Calculated properties

formula, symmetry, system, functional, result
InGaSe2, -, "sheet, +2% uniaxial strain along a shortest lattice vector, other dimensions held", DFT-PBEsol, mean nearest-neighbor separation 2.556 Å; thickness between the outermost atoms 5.058 Å; shortest Ga–X distance (X in the first shell) 2.500 Å; longest Ga bond length in the first coordination shell 2.608 Å
Pb3ZrTi2O9, P4mm, "+1.5% biaxial strain in the (001) plane, other dimensions held", DFT-PBE, mean nearest-neighbor separation 2.045 Å; shortest Zr–X distance (X in the first shell) 1.922 Å; longest Zr bond length in the first coordination shell 2.095 Å
InF3, Pm-3m, on the lattice of ScF3, DFT-PBE, mean nearest-neighbor separation 2.035 Å; average In-site bond length (6 nearest neighbors) 2.035 Å
NiTi7Si8, "Pm, monoclinic", "-2.25% (001) biaxial strain, out-of-plane dimension fixed", DFT-PBEsol, mean nearest-neighbor separation 2.411 Å; shortest Ni–X distance (X in the first shell) 2.261 Å; longest Ni bond length in the first coordination shell 2.444 Å
GaBAsSb, "Pmm2, orthorhombic", "[100] axis strained by +3%, remaining dimensions unchanged", DFT-PBE, mean nearest-neighbor separation 2.339 Å; shortest As–X distance (X in the first shell) 2.281 Å; longest As bond length in the first coordination shell 2.460 Å
wurtzite CuCl, P63mc, "+1.6% uniaxial strain along [1-100], other dimensions held", DFT-PBE, mean nearest-neighbor separation 2.348 Å; shortest Cu–X distance (X in the first shell) 2.348 Å; longest Cu bond length in the first coordination shell 2.368 Å
SnZrSe4, -, nanosheet, DFT-PBE, mean nearest-neighbor separation 2.710 Å; thickness between the outermost atoms 3.197 Å; unit-cell edge length a 3.791 Å; unit cell dimension b 6.756 Å; average Se-site bond length (3 nearest neighbors) 2.733 Å
GaW3N, "Pm-3m, cubic", same cell size and shape as Cr3GaN, DFT-PBEsol, mean nearest-neighbor separation 2.046 Å; average W-site bond length (2 nearest neighbors) 1.889 Å
BaSr2Ta3O9, P4/mmm, on the lattice of BaSr2Ru3O9, DFT-PBE, mean nearest-neighbor separation 2.155 Å; average Ta-site bond length (6 nearest neighbors) 1.999 Å
HfWO5, Cc, on the lattice of TiWO5, DFT-PBE, mean nearest-neighbor separation 1.857 Å; average Hf-site bond length (6 nearest neighbors) 2.083 Å
WSeTe, -, "nanosheet, ε_biax = +1.5% in plane", DFT-PBE, mean nearest-neighbor separation 2.629 Å; thickness between the outermost atoms 3.457 Å; shortest W–X distance (X in the first shell) 2.576 Å; longest W bond length in the first coordination shell 2.736 Å
MnHgS2, "P3m1, trigonal", same cell size and shape as HgZnS2, DFT-PBE, mean nearest-neighbor separation 2.423 Å; average Mn-site bond length (4 nearest neighbors) 2.413 Å